O vacancy with added S near the amorphous HfO2/amorphous In2O3 interface, 2.4 Å into the amorphous In2O3 from interface 1 / TASK (remark: one site in one model; one charge is only metastable; the glass itself may hold the carrier; includes a wider rearrangement of the stack; the same calculation in HSE06 missed its lab check) / (+4/+3) charge transition level above the VBM of amorphous In2O3 2.80 eV
bare rhodium (111) substrate, band of the antisymmetric Mo-F stretch of F bonded to Mo and Rh (the higher in wavenumber of 2 such; one mode per cell) at the reacting site after the step MoF6 → MoF5* + F*, 1.0 nm² cell / rev-vdW-DF2 (remark: such values missed their lab check in r2SCAN+rVV10; the product may have lower forms) / ω_harm 496 cm-1
NbSi2 (P6_222), unsupported nanowire of diameter 0.48 nm with its axis along [0001], made, 8 atoms per repeat, as Nb3Si5, 300 K, current along the wire / PBEsol + non-self-consistent spin-orbit coupling on rescaled r2SCAN geometries (remark: not checked against measurements; partly reconstructed from the ideal cut; very sensitive to the Fermi level) / ballistic Landauer conductance at μ − E_F = -0.2 eV 0.808 G₀ / ballistic Landauer conductance at μ − E_F = -0.1 eV 0.995 G₀ / ballistic Landauer conductance at μ − E_F = +0.1 eV 1.73 G₀ / ballistic Landauer conductance at μ − E_F = +0.2 eV 2.79 G₀
CaTiO3–CaHfO3 perovskite superlattice with (111) orientation, 1 and 1 cation planes in turn, stress-free, space group P21/c, pseudocubic axes a ≤ b ≤ c, single domain at 0 K and fixed strain / r2SCAN+rVV10 with PBEsol's Born charges and ε∞ (remark: this method missed its lab check; r2SCAN+rVV10 overestimates undoped CaTiO3's permittivity) / average total (electronic + ionic) dielectric constant 44.7 / ε_⊥(ω = 0) normal to the layers 44.8 / static relative permittivity along the a axis 48.9 / static relative permittivity along the b axis 42.5 / static k value in the c direction 42.5
4H-SiC, nearest-neighbor Si_C–S_C pair, 4H polytype, charge 0, C1 symmetry, local vibrational mode: the 3rd highest of 3, in a phonon gap / r2SCAN / mode kinetic energy fraction on the defect Si 0.40 / fractional contribution to the mode kinetic energy from one Si neighbor 2.15 Å from the defect's Si 0.21 / fractional contribution to the mode kinetic energy from one Si neighbor 2.13 Å from the defect's Si 0.16 / vibration angle of the defect's Si atom with respect to the c-axis 29 degrees
Mo(CH3C(CH2)(CH3)N)((CH3)3CN) adsorbed on Mo/Si-terminated tetragonal MoSi2(110) / rev-vdW-DF2 / nearest surface Si distance from adsorbate Mo 2.37 angstrom / shortest Mo-Mo bond length at the adsorbate/surface interface 2.80 angstrom / nearest surface Si distance from adsorbate C 1.95 angstrom / nearest surface Mo distance from adsorbate N 2.01 angstrom / longest carbon-carbon bond length in the adsorbate 1.56 angstrom / longest Mo-N bond length in the adsorbate 2.00 angstrom
dangling bond on a silicon atom with two Si and one O nearest neighbors, in the vicinity of the HfO2/Si(001) interface, 0.4 Å into the Si from interface 1, the upper (001) face of Si against HfO2, total charge 0, reaction: Si• + NH3 → Si-NH2 + H / r2SCAN + transition-state theory with a kT/h prefactor (remark: one path at one site in one model; the bonds that change differ from those named; the released atom ends up bonded, not free; the products have a lower arrangement; not checked against measurements) / log10 of the ZPE-corrected reverse rate constant in s⁻¹ at 125 °C 8.2 / log10 of the ZPE-corrected reverse rate constant in s⁻¹ at 400 °C 10.3
adsorbed CH3NH2 on Al/Ru-terminated RuAl(110) / detailed balance with unit sticking on optB88-vdW//rev-vdW-DF2 (remark: the same calculation in rev-vdW-DF2 missed its lab check on binding energies) / base-10 logarithm of the desorption rate constant in s⁻¹ at 200 °C 4.4 / base-10 logarithm of the desorption rate constant in s⁻¹ at 300 °C 6.4 / base-10 logarithm of the desorption rate constant in s⁻¹ at 400 °C 7.9
α-cristobalite SiO2(101) surface with 4.9 single silanol groups per nm², band of the O-H stretch of weakly hydrogen-bonded OH bonded to Si (the higher in wavenumber of 2 such; 3 modes per cell) at the reacting site before the step O-H* + Si(nPr)(OMe)3 → O-Si(nPr)(OMe)2* + MeOH, 1.6 nm² cell / r2SCAN+rVV10 (remark: such values missed their lab check in r2SCAN+rVV10; rough for a hydrogen-bonded group) / anharmonic wavenumber estimated from a Morse potential 3582 cm-1
amorphous ternary oxide containing indium and gallium in a mole ratio of 1 to 1, O atom (bonded to 1 In and 2 Ga; 2.66 Å from the defect) at an O vacancy (charge 0; the missing O was bonded to 2 In and 2 Ga; nearest metals Ga at 1.3 Å, In at 1.9 Å, In at 2.2 Å, Ga at 2.6 Å and Ga at 3.6 Å) / HSE06 on r2SCAN geometries (remark: such values missed their lab check; a learned potential made the glass) / ¹⁷O quadrupolar coupling constant C_Q 5.73 MHz
YCoSi2 (Cmcm) / LAK (remark: not checked against measurements) / G/A (ballistic) across (001) 0.745 ×10¹⁵ S/m² / G/A (ballistic) across (100) 0.622 ×10¹⁵ S/m² / G/A (ballistic) across (010) 0.310 ×10¹⁵ S/m² / G/A (ballistic) across (110) 0.611 ×10¹⁵ S/m² / G/A (ballistic) across (101) 0.693 ×10¹⁵ S/m² / G/A (ballistic) across (011) 0.730 ×10¹⁵ S/m²
SiH2I2 adsorbed on the Co/Si-terminated (100) surface of CoSi at an acetylacetonate precoverage of 2.6 nm⁻², 1.56 nm² cell, acac: acetylacetonate / RPBE//rev-vdW-DF2 (remark: the same calculation in rev-vdW-DF2 missed its lab check on clean surfaces; it may split as it lands) / chemisorption or physisorption energy (negative if bound) 0.19 eV
theta-Al2O3, nearest-neighbor Ga_Al–F_O pair, charge 0, spin 1/2, on the Al site with 4 O at a mean 1.77 Å and the O site with 3 Al at a mean 1.83 Å, about Cs symmetry, nucleus: F with 2 Al at 1.85 Å, part of the defect, 2.21 Å from the atom with the most spin / DD-PBE0 on HSE06 geometries (remark: this charge is never the stable one) / ¹⁹F isotropic hyperfine interaction A_iso 1520 MHz / anisotropic ¹⁹F hyperfine constant b (A∥ = a + 2b) 113 MHz / spin-up minus spin-down electron count in the atom's Voronoi cell 0.123 electrons
Si on C's site near the interface of nitrided SiO2 on the polar faces of 4H-SiC, 3.1 Å into the 4H-SiC from interface 2, the C face, (000-1), of 4H-SiC against nitrided SiO2, at a site bonded to 4 Si / HSE06 (remark: one site in one model) / M_tot (spin) for charge state -2 0.00 μB / shortest bond length of the Si atom, to C, charge state -2 2.124 angstrom / IAO atomic charge of Si for the defect in charge state -2 0.24 e
InGaZnO4 in a low-density amorphous state at 5.53 g/cm³, O atom (neighbours Ga at 1.84 Å (which has 4 O), In at 2.07 Å (5 O), In at 2.15 Å (5 O)), defect-free, quenched sample 6, 1 eV broadening, energy scale calibrated to ZnO's measured peak / r2SCAN with a full core hole (remark: not checked against measurements; a learned potential made the glass) / O K-edge XAS peak cross-section (1st of 5 peaks) 0.85 Mb / absolute height of the 2nd of 5 peaks in the oxygen K-edge absorption spectrum 0.86 Mb / O K-edge XANES intensity at the top of peak 3 of 5 (as a cross section) 0.77 Mb / O K-edge absorption cross section at the 4th of 5 peaks 0.37 Mb / O K-edge absorption cross section at the 5th of 5 peaks 0.44 Mb
rutile SnO2 (P42/mnm), Ta on Sn's site next to Zn on Sn's site, charge +1, spin 1, about C1 symmetry / DD-PBE0 on HSE06 geometries / N↑ − N↓ summed over all O atoms 2.03 electrons / N↑ − N↓ summed over all Sn atoms -0.03 electrons / N↑ − N↓ summed over all Ta atoms 0.00 electrons / N↑ − N↓ summed over all Zn atoms 0.00 electrons
Mo(111) slab with a single Zr-for-Mo substitution at 2.5 Å depth / rev-vdW-DF2 / Zr height above the topmost atoms of the clean surface -2.47 angstrom / off-center displacement of Zr 0.01 angstrom / Zr–Mo nearest-neighbour distance 2.61 angstrom / Bader net atomic charge Q(Zr) 1.05 e / maximum atomic displacement d_max in the host 0.14 angstrom
gas-phase reaction MoO2(acac)2 + SiH(NH2)3 → MoH(O)(OSi(NH2)3)(acac)2, second reactant: a molecular model of a hydride on nitride; surface modeled: silicon nitride; acac: acetylacetonate / r2SCAN-D4//ωB97X-D3(BJ) (remark: not checked against measurements) / H(TS) − H(separated reactants) at 298 K on the singlet (S = 0) surface 62.7 kJ/mol
reaction Sc(Me-amd)Cp2* → Sc(CH3NC(CH3)NCH2)Cp2* + H* on Al/Sc-terminated Al3Sc(111) precovered with 10.3 Sc per nm², 2.03 nm² cell, Me-amd: N,N'-dimethylacetamidinate / harmonic transition-state theory on RPBE//rev-vdW-DF2 (remark: the program warned about an electronic state; an adsorbate's ring lies on the surface, and has nearly left its metal; an adsorbed state may be short-lived; it may split as it lands; may be too fast, as any rise to the separated fragments isn't counted; further bonds break past the saddle) / log₁₀ of the forward rate constant k_f (s⁻¹) at 200 °C 12.0 / log₁₀ of the forward rate constant k_f (s⁻¹) at 300 °C 12.2 / log₁₀ of the forward rate constant k_f (s⁻¹) at 400 °C 12.3
the gas-phase ligand exchange SiH2I2 + Si(CH3)3(N(CH3)2) → SiHI2N(CH3)2 + SiH(CH3)3 / ωB97X-D3(BJ) / length of the newly formed Si–N bond in the first product 1.70 angstrom / Si–N Mayer bond order in the first product (new bond) 1.25 / partial atomic charge (Hirshfeld) on Si in product 1 0.29 e / distance between the newly bonded Si and H atoms in the second product 1.49 angstrom / Mayer bond order between the newly bonded Si and H atoms in the second product 0.94 / Hirshfeld (stockholder) charge on the second product's Si atom 0.36 e
amorphous ternary oxide containing indium and zinc in a mole ratio of 1 to 1, O atom (bonded to 3 In and 2 Zn; 3.99 Å from the defect) at interstitial H (charge +1; as a hydroxyl; nearest metals Zn at 2.5 Å, In at 2.6 Å, In at 2.6 Å, In at 2.7 Å and In at 3.1 Å) / LAK on r2SCAN geometries (remark: such values missed their lab check; a learned potential made the glass; includes a lasting rearrangement of the glass) / ¹⁷O quadrupolar coupling constant C_Q 0.90 MHz
a single Fe adatom on Ti(0001), unreacted with the surface / PBEsol (remark: the same calculation in r2SCAN+rVV10 missed its lab check; includes a change of the slab's own moment; the program warned about an electronic state; the slab's magnetism may be an artefact) / adatom adsorption energy vs. free atom, sign chosen so that positive means bound 5.26 eV
aminated monoclinic HfO2(001) (bridging NH2: 3.8 nm⁻², bridging OH: 3.8 nm⁻²), C atom (bonded to 3 H and N; one of 8 alike) of intact adsorbed Hf(NMe2)4, coverage 0.95 per nm² / HSE06 ΔSCF on r2SCAN+rVV10 geometries (remark: not checked against measurements; the surface is metastable, as it has a lower form; at best metastable, as a reacted form is lower) / core-level C 1s binding-energy shift relative to C bonded to 3 H and N in gaseous Hf(NMe2)4, a mean over 8 such atoms -1.46 eV
amorphous In-Ga-Zn oxide (In:Ga:Zn = 10:1:1), O atom (bonded to 2 In, 1 Ga and 1 Zn; 3.55 Å from the defect) at interstitial H (charge -1; as a hydroxyl; nearest metals In at 2.5 Å, In at 2.6 Å, In at 2.7 Å, In at 2.7 Å and In at 3.0 Å) / LAK on r2SCAN geometries (remark: such values missed their lab check; a learned potential made the glass; it may ionize in a larger cell; metals trap two of the electrons, and in HSE06 such forms are almost never as stable as charge +1; includes a lasting rearrangement of the glass) / ¹⁷O quadrupolar coupling constant C_Q 2.05 MHz